{"compound": "ordered Sn0.5Ge0.5", "space_group": "Pmma", "system": "(100) surface, H-terminated 8.6 Å slab", "method": "PET-OMAD-S (machine-learned potential)", "surface energy relative to the bulk and H2 molecules [J/m²]": 0.349}
{"compound": "Ba2O6SnTa", "space_group": "P4/mmm", "system": "antimony on the tin site (SbSn), 1 out of 4", "method": "PBE", "substitution energy [eV]": 0.89}
{"compound": "hexagonal tungsten mononitride", "space_group": "P-6m2", "system": "(11-20) surface, 5.7 Å thick layer", "method": "PBEsol", "work function [eV]": 4.54, "experimental value": "WN (phase not stated): work function 5 eV"}
{"compound": "HfZr3O8", "space_group": "Immm", "system": "(010) surface, 10.4 Å film", "method": "PBEsol", "calculated smallest direct gap [eV]": 2.682}